pristine Pt(111), ordered monolayer of the thiol C11H24S (R-SH → RS* + ½ H2, R = undecyl), 3.75 molecules per nm², 1 per cell by rev-vdW-DF2 (remark: this kind of calculation missed its lab check) → ML thickness (top atom of uncoated substrate to top atom of film, leaving out H) 11.5 angstrom
isolated slab with 5 metal-atom layers built from bulk ferroelectric Pca21 ZrO2 in the (111) orientation, polar axis c, with 4 × (O added as a peroxide) on each face per 46 Å² cell by LDA on r²SCAN+rVV10 geometries (remark: not checked against measurements; includes the effect of the field from its faces' net charge) → surface excess energy per unit area relative to the parent crystal and gaseous O2 at 0 K, averaged over both sides 1.563 J m-2, relative energy ΔE taking the bulk m-phase (P21/c) and isolated O2 at 0 K as zero 486.5 meV per cation, ΔE_rxn for bare film + O2 → surface peroxide, per O added (negative if exothermic) 0.021 eV